Computed values

Task: estimate the PET-OMAD-S (machine-learned potential) result for tin incorporated on the arsenic sublattice (SnAs) in pyrite-type PdAs2 (1 in 16).
Answer: energy of substitution 0.3 eV

Task: estimate the GGA-PBE result for the (11-20) surface of SiPb [P63mc] (8.8 Å film).
Answer: electron affinity χ 4.3 eV

Q: What does DFT-LDA give for the (11-20) surface of NiAs-type CrSb [P63/mmc] (3.9 Å film)?
A: The magnetic moment per atom is 1.5 Bohr magnetons per atom.

Task: estimate the GGA-PBE result for the (100) surface of B19 MoIr (8.9 Å film).
Answer: average distance from each atom to its closest neighbor 2.628 Å, distance between the top and bottom atomic planes of the slab 6.594 Å and minimum atomic pair distance r_min 2.616 Å

Task: estimate the r²SCAN result for SnCSi4 [Cm].
Answer: mean density of states in a window of roughly ±0.4 eV centred on E_F 0.140 states/eV per atom

Task: estimate the GGA-PBEsol result for the (100) surface of Sr2MgWO6 [I4/m] (8.3 Å film).
Answer: electron affinity χ 3.6 eV

Q: What does GW (G0W0 from PBE) give for ordered In0.5Ga1.5O3 [R3]?
A: The theoretical bandgap is 3.3 eV.
In experiments on In0.5Ga1.5O3 (alloy), the band gap is 4.55 eV (film).

Task: estimate the GGA-PBEsol result for a (11-20)-oriented film of TaC (about 11 Å thick, with P for the outermost C).
Answer: mean density of states in a window of roughly ±0.2 eV centred on E_F 0.730 states/eV per atom